* rhombohedral perovskite CsGeBr3: PBE calculated Eg^dir 1.42 eV
* Zn2MnS3 (I-4m2): r²SCAN calculated Eg^dir 2.68 eV
* K2NaAlP2 (Ibam): HSE06 calculated Eg^dir 2.64 eV
* chalcopyrite CaGeN2: HSE06 calculated Eg^dir 4.06 eV
* Tl4CdF6 (I4/mmm): HSEsol calculated Eg^dir 4.00 eV, theoretical density 7.96 g/cc, E_hull (compound itself excluded from the hull) 18 meV per atom
* K2SnGeF6 (Pm): r2SCAN+rVV10 calculated Eg^dir 4.23 eV
* NaAgBi2S4 (Cmc2_1): HSE06 calculated Eg^dir 1.76 eV
* LuSbO4 (I4_1md): HSE06 calculated Eg^dir 2.69 eV
* FeVMoO7 (R3): r2SCAN+U calculated Eg^dir 2.73 eV
* Zn4Al6S13 (I-43m): r2SCANh calculated Eg^dir 3.34 eV, theoretical density 2.65 g/cc, E_hull (compound itself excluded from the hull) 130 meV per atom
* CaTm2O4 (Pnma): HSE06 (remark: 4f levels left out) calculated Eg^dir 5.48 eV
* Rb2Y2SnSe5 (P2_1/m): HSE06 calculated Eg^dir 1.50 eV